Simulation summary

PET-OMat-S+D3(BJ) (machine-learned potential) gives monoclinic IO2F in Cc ((010) biaxial strain, ε = +2%) an average volume per atom of 16.7 A^3/atom.
PET-OMAD-S (machine-learned potential) gives V5Si in Cmmm (at 3 GPa) an average volume per atom of 12.5 A^3/atom.
SOGGA predicts that orthorhombic BaCa2Se2S in Imm2 has an average volume per atom of 27.5 A^3/atom.
PBEsol predicts that rhombohedral AlBN2 in R3m ((0001) biaxial strain, ε = +2%) has an average volume per atom of 8.5 A^3/atom.
PBEsol gives tetragonal Mg2Sc2Cu in I4/mmm an average volume per atom of 20.2 A^3/atom.
vdW-DF-C09 gives trigonal LiRuF6 in P312 an average volume per atom of 11.7 A^3/atom.
PET-OMAD-S+D3(BJ) (machine-learned potential) gives Cd5HgS4Se2 in P3m1 an average volume per atom of 25.2 A^3/atom.
HSE06 predicts that monoclinic HgMnSSe in Cm (remark: not the ground state) has an average volume per atom of 25.9 A^3/atom.
PBEsol gives MgInF6 in Fm-3m an average volume per atom of 16.5 A^3/atom.
PET-OMat-S (machine-learned potential) gives trigonal NaLi2ScP2 in P-3m1 an average volume per atom of 17.0 A^3/atom.
PBEsol gives triclinic CuMg2As2O8 in P-1 an average volume per atom of 12.0 A^3/atom.
PET-OMat-S (machine-learned potential) gives monoclinic Y2Fe2CSi2 in C2/m (external pressure of 4.5 GPa) an average volume per atom of 14.9 A^3/atom.
HSE06 gives monoclinic Co3Ni5 in P2/m (remark: doubtful: the cell isn't fully relaxed) an average volume per atom of 11.3 A^3/atom.
PET-OMAD-S (machine-learned potential) predicts that LaAgMgGa4 in P4/mmm has an average volume per atom of 20.5 A^3/atom.
HSE06 predicts that orthorhombic TaNb3AsN3 in Pmm2 has an average volume per atom of 12.3 A^3/atom.
rVV10 gives rhombohedral Pb2SBr2 in R-3m an average volume per atom of 31.9 A^3/atom.